First-principles data

MgVO3 (Cmcm), +0.8% biaxial strain in the (100) plane by hybrid DFT (HSE06) -> longest distance from V to its first shell of neighbours 1.636 Å, strain normal to the (100) plane -0.370 %
VAu5 (P2/m), +0.75% biaxial strain in the (001) plane by DFT (r2SCAN) -> longest distance from V to its first shell of neighbours 2.926 Å, strain normal to the (001) plane -1.108 %
V9Ti2Re (Cmmm), +3% biaxial strain in the (010) plane by DFT (r2SCAN) -> longest distance from V to its first shell of neighbours 3.281 Å, strain normal to the (010) plane -4.002 %
V4NiPd (Cmmm, no. 65), -1.5% (001) biaxial strain by DFT (r2SCAN) -> longest distance from V to its first shell of neighbours 2.821 Å, strain normal to the (001) plane 2.456 %
V2Al (Cmcm, no. 63), +2% (010) biaxial strain by DFT (r2SCAN) -> longest distance from V to its first shell of neighbours 3.090 Å, strain normal to the (010) plane -2.567 %
Zn3V2O8 (P-1, no. 2), under 10 GPa pressure by DFT (r2SCAN) -> longest distance from V to its first shell of neighbours 1.728 Å, change in volume -14.49 %
V5Pd (Cmmm, no. 65) by DFT (r2SCAN) -> longest distance from V to its first shell of neighbours 3.081 Å
paramontroseite VO2, -1% (001) biaxial strain by DFT (r2SCAN) -> longest distance from V to its first shell of neighbours 2.089 Å, strain normal to the (001) plane 0.851 %
VRh (Cmmm, no. 65), -0.8% strain applied along the [001] axis by DFT (r2SCAN) -> longest distance from V to its first shell of neighbours 2.766 Å, mean transverse strain 0.218 %
Ca2VAsO7 (Cm, no. 8), -0.5% strain applied along the [100] axis by DFT (r2SCAN) -> longest distance from V to its first shell of neighbours 1.779 Å, mean transverse strain 0.179 %
orthorhombic InVO4 by DFT (r2SCAN) -> longest distance from V to its first shell of neighbours 1.773 Å
Cs2VI3F (Immm, no. 71), +1% strain applied along the [010] axis by hybrid DFT (HSE06) -> longest distance from V to its first shell of neighbours 2.147 Å, mean transverse strain -0.194 %